DFT results

| formula | space group | system | method | remark | result |
|---|---|---|---|---|---|
| Nb-doped 2H-WSe₂ (P63/mmc, 12.5% of W sites substituted, 2.0×10²¹ cm⁻³) | - | bulk layered crystal, periodic array of neutral dopants, at the undoped r2SCAN+rVV10 lattice, no spin-orbit coupling | r2SCAN on r2SCAN+rVV10 geometries | not checked against measurements | free holes per dopant 1 |
| H₂O adsorbed on the Al/Co-terminated CoAl(110) surface | - | - | rev-vdW-DF2 | this method missed its lab check on binding energies | G_ads (harmonic), 10 Pa, 200 °C 0.61 eV; G_ads (harmonic), 10 Pa, 300 °C 0.82 eV; G_ads (harmonic), 10 Pa, 400 °C 1.02 eV |
| gaseous InCl(NEt2) | - | name: chloro(diethylamido)indium | binary-encounter-Bethe (BEB) theory on Hartree-Fock orbitals with an ωB97M-V threshold | not checked against measurements | total electron ionization (EI) cross-section maximum 19.9 Å²; incident electron energy at maximum ionization cross section 74 eV |
| AlH(CH₃)₂(ads) → Al(CH₃)₂(ads) + H(ads) on RhAl(110) with mixed Al/Rh termination | - | - | r2SCAN+rVV10//rev-vdW-DF2 | the same calculation in rev-vdW-DF2 missed its lab check; a bond is so stretched that an adsorbate may be little more than its pieces | energy barrier for the surface reaction from the adsorbed initial state 0.05 eV |
| one lead atom on free-standing graphene with a single carbon vacancy whose 3 rim atoms are replaced by nitrogen | - | at the transition state for passing through | r2SCAN+rVV10 | - | absolute out-of-plane displacement from the sheet mid-plane 0.63 Å; net atomic charge of Pb from Bader analysis 1.47 e; m_Hirshfeld(Pb) 0.14 Bohr magnetons; net spin moment 1 Bohr magnetons; shortest lead–carbon distance 2.08 Å; shortest lead–nitrogen distance 2.21 Å |
| alpha-quartz SiO₂ | P3₂21 | Au interstitial, charge 0, spin 1/2, about C1 symmetry, nucleus: O with 2 Si at 1.62 to 1.63 Å, 2.65 Å from the atom with the most spin | HSE06 hybrid DFT | this charge is never the stable one | integrated p spin density inside the atomic PAW sphere 0.010 electrons |
| Si | Fd3̄m | silicon recoil atom, bonded to 4 Si, 144-atom cell at 0 K, kicked along [-1 0.03 0.54], 40° from pointing at a bonded neighbour, on a line that passes 1.1 Å from the Si atom 3.7 Å ahead, one trajectory after a recoil of 24.8 eV | r2SCAN molecular dynamics | - | PKA displacement at t = 3.47 fs 0.45 Å; PKA displacement at t = 5.26 fs 0.67 Å; PKA displacement at t = 8.09 fs 1.00 Å; PKA displacement at t = 11.15 fs 1.33 Å; PKA displacement at t = 16.53 fs 1.88 Å; PKA displacement at t = 24.68 fs 2.62 Å |
| indium-doped zinc blende Al₀.₇₅Sc₀.₂₅N, 12.5 at.% on the cation sublattice | - | stress-free, one quasi-random Al30Sc12In6N48 cell | r2SCAN+rVV10 | not checked against measurements | energy relative to the wurtzite-type (B4) structure 85.2 meV per formula unit |